1. freestanding ZrO₂ membrane with (100) faces and 6 cation layers, derived from the polar oIII polymorph (Pca2_1), polarization along c, 1×2 in-plane cell, no adsorbates, 1 Hf-for-Zr substitutions per 51 Å² cell, dopants one cation layer below the surface: r2SCAN+rVV10 (remark: not checked against measurements; the doped film is only metastable) solution energy (taking up monoclinic HfO2 and giving off monoclinic ZrO2) 0.038 eV per Hf, dopant-induced shift in the vacuum-level step ΔE_vac (dopant side minus far side) -0.02 eV